Within HSE06 hybrid DFT, a (0 0 1)-oriented surface of scandium zirconium germanide ScZrGe (P4/nmm) (15.0 Å film) is found to have a work function φ of 3.1 eV. Within optB88-vdW, a (0 1 0)-oriented surface of calcium iridium germanide Ca3Ir2Ge4 (C2/m) (8.6 Å film) is found to have a work function φ of 4.2 eV. A (0 1 0)-oriented surface of Fe-Co-Pt compound Fe2CoPt3 (Cmmm) (17.0 Å film) was studied in DFT (PBEsol), where its work function φ equals 5.1 eV. Within DFT (PBEsol), a (0 0 1)-oriented surface of W-Mo compound W2Mo (I4/mmm) (9.4 Å film) is found to have a work function φ of 4.3 eV. A (110) film of Pd5Sn (about 9 Å thick ({111} on the underlying cubic axes)) was studied in DFT (PBEsol), where its work function φ equals 5.1 eV. A (1 1 0)-oriented surface of NbCs2Br2I4 (C2/m) (13.6 Å film) was studied in r2SCAN meta-GGA, where its work function φ equals 3.8 eV. A (1 0 0)-oriented surface of Ca-La-Ru compound CaLa2Ru (C2/m) (6.3 Å film) was studied in r2SCAN+SOC, where its work function φ equals 2.7 eV. The (100) surface of TiPt5 (Cmmm) (5.8 Å film) was studied in HSE06 hybrid DFT, where its work function φ equals 5.1 eV. Within r2SCAN+SOC, a (11-20)-oriented surface of niobium vanadium nitride Nb3VN4 (P3m1) (7.8 Å film) is found to have a work function φ of 3.8 eV. Within DFT (PBEsol), a (1 1 0)-oriented surface of Mo-Co-Al compound MoCo2Al (P4/mmm) (5.7 Å film) is found to have a work function φ of 4.7 eV. Within DFT (PBEsol), a (1 0 0)-oriented surface of ordered Sr3In0.5Al0.5 (I4/mmm) (8.6 Å film) is found to have a work function φ of 2.8 eV. Within r2SCAN+SOC, a (0001)-oriented surface of Ir-Rh-Cu compound IrRh3Cu3 (P6_3/m) (8.6 Å film) is found to have a work function φ of 5.1 eV.